- Bi4GeTe7 in P-3m1, No. 164, (0001) in-plane biaxial strain of -2%: GFN1-xTB (tight binding) lowest q = 0 optical phonon frequency ν_opt (minus sign if imaginary) -143.9 cm-1
- AlCaZn in C2/m, No. 12: PET-MAD-S 1.6 (machine-learned potential) lowest q = 0 optical phonon frequency ν_opt (minus sign if imaginary) 109.7 cm-1
- HfIn3N4 in Pm-3m, +1.6% biaxial strain in the (110) plane, other dimensions held: MACE-MPA-0 (machine-learned potential) lowest q = 0 optical phonon frequency ν_opt (minus sign if imaginary) -84.74 cm-1
- BaNa4P2 in R-3m, No. 166: hybrid DFT (HSE06) lowest q = 0 optical phonon frequency ν_opt (minus sign if imaginary) 65.95 cm-1